{"formula": "monoclinic gallium sesquioxide", "case": "gallium-site tungsten, on the Ga site with 6 O neighbours at a mean 2.00 Å, net spin 1 μB at charge +2 and 2 μB at charge +1", "xc": "HSE06", "remark": "the host also self-traps holes; such values missed their lab check", "free-to-bound emission linewidth at 0 K (hole capture in charge state +1) [eV]": 0.55}
{"formula": "wurtzite gallium mononitride", "sg": "P6₃mc", "case": "nitrogen-site fluorine, net spin 1 μB at charge +1 and 0 μB at charge 0", "xc": "HSE06", "remark": "one charge is never the lowest (negative U); such values missed their lab check", "free-to-bound emission linewidth at 0 K (hole capture in charge state 0) [eV]": 0.44}
{"formula": "4H-carborundum", "case": "silicon vacancy paired with silicon-site boron, on the hexagonal site of Si and the hexagonal site of Si, net spin 2 μB at charge -1 and 3 μB at charge -2, in a metastable form at charge -1", "xc": "HISS", "remark": "may be a broken-symmetry spin state; the spin is unsure; the pair isn't bound at some charges; such values missed their lab check", "emission bandwidth at 0 K for electron capture by a center of charge -1 [eV]": 0.33, "free-to-bound emission linewidth at 0 K (hole capture in charge state -2) [eV]": 0.34}
{"formula": "wurtzite aluminium nitride", "case": "aluminum-site ruthenium, net spin 1 μB at charge +2 and 0 μB at charge +1", "xc": "HISS", "remark": "such values missed their lab check", "emission bandwidth at 0 K for electron capture by a center of charge +2 [eV]": 0.56}